DFT results

We ran DFT-HSE06 on KCa2O6I (R3) and found that its calculated largest gap near EF is 4.520 eV and its calculated electronic gap between occupied and empty levels is 4.520 eV.

We ran DFT-r2SCAN on lutetium substituting for hafnium (LuHf) (site 2 of 2) in Sr3CaHf4O12 (Pm) (1 in every 8 substituted) and found that its calculated largest gap near EF is 4.715 eV and its calculated electronic gap between occupied and empty levels is 0.000 eV.

When CdIn2GeN4 (I-42m) is calculated with TASK, the calculated largest gap near EF is 0.952 eV and the calculated electronic gap between occupied and empty levels is 0.952 eV.

When chlorine substituting for sulfur (ClS) (site 5 of 5) in Mg2Pb5S5Se2 (Cm) (1 in every 15 substituted) is calculated with DFT-HSE06, the calculated largest gap near EF is 0.206 eV and the calculated electronic gap between occupied and empty levels is 0.000 eV.